{"formula": "isolated neutral Ti–Mo diatomic system", "case": "lowest electronic state found, relative to the separated-atom limit", "xc": "scalar-relativistic Hartree-Fock", "remark": "not checked against measurements", "pair interaction energy at an interatomic distance of 0.6 Å [eV]": 903.4, "pair interaction energy at an interatomic distance of 0.7 Å [eV]": 532.5, "pair interaction energy at an interatomic distance of 0.8 Å [eV]": 307.8, "pair interaction energy at an interatomic distance of 0.9 Å [eV]": 182.2, "pair interaction energy at an interatomic distance of 1 Å [eV]": 110.7, "pair interaction energy at an interatomic distance of 1.1 Å [eV]": 68.94}
{"formula": "H2 adsorbed on silicon (100)-(2×1) with one NH2 and one H on every dimer, the NH2 groups lined up on the same side of the row", "case": "intact molecule, surface coverage 0.85 nm^-2", "xc": "RPBE-D3//r2SCAN+rVV10", "remark": "not checked against measurements", "electronic adsorption energy ΔE_ads, exothermic negative [eV]": -0.08}
{"formula": "indium zinc oxide (amorphous, 1 In per 2 Zn)", "case": "Zn atom (neighbours O at 1.92, 1.94, 2.06 and 2.09 Å; H at 1.94 Å; nearest metal Zn at 2.71 Å; 1.94 Å from the defect) at interstitial H (charge 0; as H on metal; nearest metals Zn at 1.8 Å, Zn at 1.8 Å, Zn at 1.9 Å, Zn at 2.8 Å and In at 3.2 Å)", "xc": "LAK on r2SCAN geometries", "remark": "a learned potential made the glass; this form is never the stable one in HSE06", "local s spin magnetization inside the PAW sphere [electrons]": -0.004, "p component of the local spin magnetization in the PAW sphere [electrons]": -0.001, "n_d↑ − n_d↓ in the atom's PAW sphere [electrons]": 0.024}
{"formula": "bare Ru(0001)", "case": "reaction AlH3(NMe3) → AlH2(NMe3)* + H* (AlH3(NMe3) = trihydrido(trimethylamine)aluminium), 1.01 nm² cell", "xc": "r2SCAN+rVV10", "d_TS(Al–H) of the bond cleaved in the reaction [Å]": 2.52, "lower bound on the imaginary frequency along the reaction coordinate at the transition state [cm^-1]": 454, "zero-point correction to the TS energy referenced to the separated reactants [eV]": -0.03}
{"formula": "gaseous Ga(C5Me5)Me2⁻", "case": "doublet, rearranged, anion of: dimethyl(pentamethylcyclopentadienyl)gallium", "xc": "ωB97X-D3(BJ)", "minimum internuclear distance r_min(Ga–C) [Å]": 2.017}
{"formula": "InGaZnO4 (amorphous)", "case": "In atom (bonded to 6 O at 2.11 to 2.32 Å), quenched, defect-free, sample ID 3", "xc": "HSE06 on r2SCAN geometries", "remark": "such values missed their lab check, which had only other elements; a learned potential made the glass", "¹¹⁵In quadrupolar coupling constant C_Q [MHz]": -188}
{"formula": "α-Zn3P2", "xc": "RPBE//rev-vdW-DF2", "remark": "on a k-mesh that can miss the band edges", "calculated band gap [eV]": 0.43, "measured": "band gap = 1.5 eV (300 K, direct)"}
{"formula": "unsupported (110) nanosheet comprising 6 cationic layers of t-HfO2 (P42/nmc)", "case": "indexed with a = 3.6 Å, b = 3.6 Å, c = 5.2 Å, coverage of 1 NH3 per 26 Å² on each surface", "xc": "LDA on r2SCAN+rVV10 geometries", "remark": "not checked against measurements", "parent-crystal ΔE vs. bulk monoclinic (P21/c) [meV per cation]": 114.6}
{"formula": "clean NiAl(110)", "case": "surface Ni atom (bonded to H, 6 Al and 4 Ni, and to Al of the adsorbate; level with the adsorbate-free surface's top heavy atom) beside intact adsorbed AlHMe2, adsorbate coverage of 1.08 per nm²", "xc": "r2SCAN+rVV10", "remark": "partly dissociated, with a bond stretched by over 18%", "bonded Ni–H distance [Å]": 1.52, "length of the shortest nickel–aluminum bond [Å]": 2.50, "maximum bond distance r_max(Ni–Al) [Å]": 2.53, "shortest Ni–Ni bond [Å]": 2.81, "largest bond length d(Ni–Ni) [Å]": 2.92, "Ni–Al bond length to the adsorbate [Å]": 2.52}
{"formula": "aqueous Si(OH)3-Cl + F⁻ reaction (Si–Cl scission)", "case": "explicit solvation by 3 further H2O, 1 mol dm⁻³ etchant, by an associative mechanism", "xc": "ωB97M-V/SMD//B3LYP-D4", "remark": "this method missed its lab check", "Gibbs free energy of the reactant complex relative to the separated reactants at 25 °C [kJ mol⁻¹]": 6.2, "free energy of the Si–F bond-forming transition state TS1 relative to the isolated reactants at 25 °C [kJ mol⁻¹]": 24.1, "G(adduct intermediate) − G(separated reactants) at 25 °C [kJ mol⁻¹]": -10.6, "ΔG‡(TS2) with respect to the separated reactants for Si–Cl bond scission at 25 °C [kJ mol⁻¹]": -8.3, "relative free energy of the product complex (PC) at 25 °C, with the sum of the isolated reactants set to zero [kJ mol⁻¹]": -73.1}
{"formula": "gas-phase dissociative ionization e⁻ + GaMe(NH2)2 → Ga(NH2)2 + CH3⁺ + 2 e⁻", "xc": "r2SCAN-D4//ωB97X-D3(BJ)", "remark": "not checked against measurements", "thermodynamic threshold (T = 0 K) [eV]": 13.23}
{"formula": "interstitial H near the interface of Si3N4 with Al0.25Ga0.75N of either polarity", "case": "1.7 Å into the amorphous Si3N4 from interface 1, the metal face, (0001), of Al0.25Ga0.75N against Si3N4, bonded to 1 N at charge +1, bonded to 1 Ga at charge -1", "xc": "HSE06", "remark": "one site in one model; a metastable level; the defect moves or rebonds away from this site; the H stays a proton, with its electrons on the stack's own atoms; this method missed its lab check; includes rebonding", "optical (vertical) defect level for charge 0 → +1, referenced to the valence band edge of Al0.25Ga0.75N [eV]": 1.29, "structural relaxation energy after vertical charging, q = 0 to q = +1 [eV]": 2.25, "mass-weighted displacement ΔQ between charge states +1 and 0 [amu^½ Å]": 6.1}
{"formula": "gas-phase dissociative ionization e⁻ + GeCpCl3 → GeCl3⁺ + Cp + 2 e⁻", "xc": "r2SCAN-D4//ωB97X-D3(BJ)", "remark": "not checked against measurements", "thermodynamic threshold (T = 0 K) [eV]": 10.91}
{"formula": "C2H5(ads) → CH3(ads) + CH2(ads) on Mo(110)", "xc": "harmonic transition-state theory on optB88-vdW//rev-vdW-DF2", "remark": "the same calculation in rev-vdW-DF2 missed its lab check on barriers", "log10 of the rate constant of the forward reaction in s⁻¹ at 200 °C": 1.9, "log10 of the rate constant of the forward reaction in s⁻¹ at 300 °C": 4.1, "log10 of the rate constant of the forward reaction in s⁻¹ at 400 °C": 5.6, "log10 of the reverse rate constant in s⁻¹ at 300 °C, per site at unit coverages": -1.2}
{"formula": "non-crystalline Al2O3 with 7.2 surface OH groups per square nanometer", "case": "reaction O-H* + AlMe2(OiPr) → O-AlMe(OiPr)* + CH4 (AlMe2(OiPr) = isopropoxodimethylaluminium) at a full inhibitor layer of bis(dimethylamino)dimethylsilane (bound by SiMe2(NMe2)2 + H* → SiC4H12N* + C2H7N; 1.8 per nm²), less one molecule per cell,, 1.11 nm² surface unit cell, gas-phase pressure of 10 Pa", "xc": "transition-state theory on rev-vdW-DF2//r2SCAN+rVV10", "remark": "not checked against measurements; one patch of a glass that a learned potential made; the slab has a lower form; with estimated vibrations", "log10 of the net rate per site in s⁻¹ at 150 °C, ignoring competing reactions": 4.4, "log10 of the net rate per site in s⁻¹ at 250 °C, ignoring competing reactions": 4.3, "log10 of the net rate per site in s⁻¹ at 350 °C, ignoring competing reactions": 4.3}
{"formula": "Pb2ZrTiO6", "sg": "R3m", "case": "vanadium atom occupying a Zr lattice site, atoms exchanged with reservoirs of the pure elements", "xc": "r2SCAN with HSE06 band edges", "remark": "not checked against measurements", "formation energy with the Fermi level at midgap [eV]": 2.78, "thermodynamically stable charge state at E_F = E_VBM + E_g/2 [e]": 1}